When Ca1 Mg1 Se4 Zn2 (Amm2, no. 38) is calculated with DFT-PBEsol (remark: doubtful: the cell and its end members may not have kept one structure), the energy of mixing from MgZnSe2 and CaZnSe2 in the Cmmm structure is 12.48 meV/atom.